Calculated properties

beta-FeB (space group Pnma), (010) facet, 4.4 Å thin film
functional: PBEsol
N(E) within ~0.2 eV of EF: 0.928 states/eV per atom
spin polarisation in the vicinity of the Fermi level: -41.50 %
largest on-site spin moment: 1.594 Bohr magnetons

SeS (space group P4/mmm), (001) facet, 11.0 Å thin film
functional: PW91
N(E) within ~0.2 eV of EF: 0.436 states/eV per atom

TaTiSi4 (space group F222), (110) surface, 6.2 Å film
functional: PBEsol
N(E) within ~0.2 eV of EF: 0.664 states/eV per atom

NiNbO4 (space group P2/c), (010) facet, 10.9 Å thin film
functional: PBEsol
N(E) within ~0.2 eV of EF: 0.381 states/eV per atom
spin polarisation in the vicinity of the Fermi level: 4.93 %
largest on-site spin moment: 1.247 Bohr magnetons